Calculated properties

Compound; System; Method; Remark; Result
OH-terminated amorphous SiO2 (4.1 OH nm⁻²); "HfCl4 adsorbed on a full inhibitor layer of dichlorodimethylsilane (bound by SiMe2Cl2 + H* → SiC2H6Cl* + HCl; 2.8 per nm²), less one molecule per cell,, surface cell area 1.45 nm²"; transition-state theory on rev-vdW-DF2//r2SCAN+rVV10; "not checked against measurements; one patch of a glass that a learned potential made; the slab has a lower form; with estimated vibrations"; "Arrhenius desorption activation energy of the intact molecule at 250 °C 0.67 eV; lg(k_des/s⁻¹), molecular desorption, T = 150 °C 9.6; lg(k_des/s⁻¹), molecular desorption, T = 250 °C 11.2; lg(k_des/s⁻¹), molecular desorption, T = 350 °C 12.2"
a-InGaZnO4; "Zn atom (bonded to 4 O; 3.39 Å from the defect) at an O vacancy holding one H (charge +1; as H on metal; the missing O was bonded to 1 In, 1 Ga and 2 Zn; nearest metals Ga at 2.0 Å, Zn at 2.2 Å, Zn at 2.4 Å, In at 3.0 Å and Ga at 3.1 Å)"; LAK on r2SCAN geometries; "such values missed their lab check; a learned potential made the glass; the sign means little, as η is near 1"; ⁶⁷Zn C_Q 28.1 MHz